Calculated properties

| compound | space group | functional | result |
|---|---|---|---|
| BiW2O7 | No. 13 | r²SCAN+U | density 8.59 g/cm³; energy above competing phases 36 meV/atom; states at Fermi level 0.13 per eV per atom |
| Fe3Ni13 | No. 187 | r2SCAN | net magnetic moment 1.15 μB per atom |